{"formula": "α-cristobalite SiO2(101) with 4.9 single silanols per nm²", "case": "C atom (in C10H15Sr; bonded to 3 H and C; one of 5 alike) of reacted Sr(C5Me5)2 (split into C10H15Sr (on O) and C10H16 (with H from the slab, with no bond to the surface)), coverage 0.61 per nm²", "xc": "r²SCAN+rVV10", "remark": "other products may be lower", "shortest C–H bond length [Å]": 1.09, "length of the longest carbon–hydrogen bond [Å]": 1.10, "r(C-C) [Å]": 1.50, "height relative to the topmost heavy atom of the surface before adsorption [Å]": 2.6}
{"formula": "pristine α-Al2O3(0001)", "case": "C atom (bonded to 3 H and Al, and to Al of the surface) of intact adsorbed AlMeCl2, areal coverage of 0.73 per square nanometer", "xc": "r²SCAN+rVV10", "shortest C–H bond length [Å]": 1.09, "length of the longest carbon–hydrogen bond [Å]": 1.12, "carbon–aluminum bond length [Å]": 2.16, "interatomic distance of the C-Al bond (adsorbate to substrate) [Å]": 2.14, "height relative to the topmost heavy atom of the surface before adsorption [Å]": 2.3}
{"formula": "amorphous Ta2O5 bearing 4.7 OH groups per square nanometer", "case": "C atom (in C8H20N2OTa; bonded to 2 H, N and C; C-N 1.46 Å, C-C 1.52 Å) of the adsorbed product of the step O-Ta(NtBu)(NEt2)2* + H2O → O-Ta(NtBu)(NEt2)(OH)* + HNEt2 (earlier: Ta(NtBu)(NEt2)3 binds at O-H and loses NEt2 as HNEt2), areal coverage of 0.79 per square nanometer", "xc": "r²SCAN+rVV10", "remark": "one small patch, and a learned potential made the glass; the surface is metastable, as it has a lower form; the product may have lower forms", "shortest C–H bond length [Å]": 1.09, "length of the longest carbon–hydrogen bond [Å]": 1.10, "height relative to the topmost heavy atom of the surface before adsorption [Å]": 0.5}
{"formula": "clean (0001) surface of β-Si3N4", "case": "C atom (bonded to 2 H, N and C; C-N 1.46 Å, C-C 1.53 Å; one of 3 alike) of intact adsorbed Hf(NEtMe)4, areal coverage of 0.67 per square nanometer", "xc": "r²SCAN+rVV10", "remark": "the surface is metastable, as it has a lower form; partly dissociated, with a bond stretched by over 18%", "shortest C–H bond length [Å]": 1.08, "length of the longest carbon–hydrogen bond [Å]": 1.11, "height relative to the topmost heavy atom of the surface before adsorption [Å]": 4.3}
{"formula": "hydroxylated monoclinic ZrO2(-111), with 2.3 terminal OH, 2.3 bridging OH and 2.3 H2O per nm²", "case": "C atom (in C2H5Zn; bonded to 3 H and C) of the adsorbed product of the step O-H* + ZnEt2 → O-ZnEt* + C2H6, coverage 0.75 per nm²", "xc": "r²SCAN+rVV10", "remark": "the product may have lower forms", "shortest C–H bond length [Å]": 1.09, "length of the longest carbon–hydrogen bond [Å]": 1.10, "r(C-C) [Å]": 1.53, "height relative to the topmost heavy atom of the surface before adsorption [Å]": 1.3}
{"formula": "bare Mo(110)", "case": "C atom (in C2H6N; bonded to 3 H and N; one of 4 alike) of the adsorbed product of the step Ti(NMe2)3* → Ti(NMe2)2* + NMe2* (earlier: Ti(NMe2)4 dissociates at its bond to NMe2), coverage 0.89 per nm²", "xc": "r²SCAN+rVV10", "remark": "the product may have lower forms", "shortest C–H bond length [Å]": 1.09, "length of the longest carbon–hydrogen bond [Å]": 1.10, "carbon–nitrogen bond length [Å]": 1.47, "height relative to the topmost heavy atom of the surface before adsorption [Å]": 2.9}